Calculations on a nanosheet of TiMoSe4 [Pmma] (number of layers: 3) with PBE+D3(BJ) yield an average nearest-neighbor distance of 2.531 Å, a thickness between the outermost atoms of 15.88 Å and an average layer-to-layer distance of 6.268 Å.

With GGA-PBE, we obtain for the (11-20) surface plane of HfWN2 [P-6m2] (7.4 Å thick layer) an average nearest-neighbor distance of 2.100 Å, a slab thickness between the outermost nuclei of 6.044 Å and a shortest interatomic distance of 2.014 Å.

Calculations on the (110) surface plane of TiAl [Pmmm] (7.1 Å thick layer) with GGA-PBEsol yield an average nearest-neighbor distance of 2.747 Å, a slab thickness between the outermost nuclei of 4.784 Å and a shortest interatomic distance of 2.714 Å.

Calculations on the (110) surface plane of VN [F-43m] (13.8 Å thick layer) with DFT-LDA yield an average nearest-neighbor distance of 1.853 Å, a slab thickness between the outermost nuclei of 12.69 Å and a shortest interatomic distance of 1.787 Å.